Task: estimate the PBEsol result for a CaAu2Cd(110) slab in Fm-3m (7.3 Å thick film).
Answer: vacuum work function 3.6 eV

Task: estimate the RPBE result for Ta2NbSi6 in C222 (remark: doubtful: it includes the strain energy of another functional's geometry).
Answer: formation enthalpy -0.5 eV/atom